According to dielectric-dependent r2SCAN hybrid on r2SCAN geometries, B dopant on the Si lattice site at the positive (interstitial) Frank partial in cubic silicon [Fd-3m] (Burgers vector 1/3⟨111⟩, line along ⟨110⟩, fault plane (111), core structure: 5/7 ring, with every atom fourfold, one defect per 15.4 Å of line) (remark: the same calculation in r2SCAN missed its lab check; may be wrong, to judge by measurements) has a defect–dislocation binding energy for q = -1, positive for attraction of 0.72 eV.
At the dielectric-dependent r2SCAN hybrid on r2SCAN geometries level, interstitial C at the Si core of the basal 30° Shockley partial in SiC [P63mc] (4H polytype, Burgers vector 1/3⟨1-100⟩, line along ⟨11-20⟩, glide plane (0001), core structure: glide set, with its core atoms paired along the line, one defect per 12.3 Å of line) (remark: the same calculation in r2SCAN missed its lab check in Si) shows a binding energy to the dislocation (positive = attractive) for a mid-gap Fermi level, charge state +1 at the core and 0 in the bulk of 2.18 eV.
At the r2SCAN on PBEsol geometries level, Rh on Ru's site at the basal ⟨a⟩ edge dislocation in Ru [P63/mmc] (Burgers vector 1/3⟨11-20⟩, line along ⟨1-100⟩, glide plane (0001), one defect per 9.3 Å of line) (remark: this method missed its lab check in other metals) shows a binding energy to the dislocation (positive = attractive) of 0.28 eV.
According to r2SCAN on PBEsol geometries, Rh-site S impurity at the 60° dislocation (b = 1/2⟨110⟩) in cubic rhodium [Fm-3m] (Burgers vector b = 1/2⟨110⟩, ξ = ⟨110⟩, glide on (111), linear defect density of 1 per 8.0 Å) (remark: this method missed its lab check in other metals) has a binding energy to the dislocation (positive = attractive) of 0.83 eV.
According to PBEsol, Cu-site Zn impurity at the 60° dislocation (b = 1/2⟨110⟩) in cubic copper [Fm-3m] (Burgers vector b = 1/2⟨110⟩, ξ = ⟨110⟩, glide on (111), linear defect density of 1 per 7.6 Å) (remark: the same calculation in r2SCAN missed its lab check) has a binding energy to the dislocation (positive = attractive) of 0.09 eV.
At the HSE06 on r2SCAN geometries level, the Ga vacancy at the threading mixed (a+c) dislocation in GaN [P63mc] (Burgers vector 1/3⟨11-23⟩, line along [0001], glide plane (1-100), lowest core structure found, one defect per 10.4 Å of line) (remark: the same calculation in r2SCAN missed its lab check in Si; the core shifts or is rebuilt, so it depends on the defects' spacing; may not be converged with the cell's size; a neighbour fills the vacancy at the core or in the bulk) shows a binding energy to the dislocation (positive = attractive) for a mid-gap Fermi level, charge state +1 at the core and -1 in the bulk of 5.89 eV, a defect–dislocation binding energy for q = +1, positive for attraction of 6.92 eV, a defect–dislocation binding energy for q = -1, positive for attraction of 5.48 eV and a defect–dislocation binding energy for q = -3, positive for attraction of 3.71 eV.
At the RPBE on PBEsol geometries level, F_i at the 1/2⟨110⟩ 60° dislocation in cubic aluminum [Fm-3m] (Burgers vector b = 1/2⟨110⟩, ξ = ⟨110⟩, glide on (111), linear defect density of 1 per 8.5 Å) (remark: the same calculation in r2SCAN missed its lab check) shows a binding energy to the dislocation (positive = attractive) of 0.60 eV.
According to RPBE on PBEsol geometries, Ir-site Sn impurity at the 60° dislocation (b = 1/2⟨110⟩) in cubic iridium [Fm-3m] (Burgers vector b = 1/2⟨110⟩, ξ = ⟨110⟩, glide on (111), linear defect density of 1 per 8.1 Å) (remark: the same calculation in r2SCAN missed its lab check in other metals) has a binding energy to the dislocation (positive = attractive) of 1.04 eV.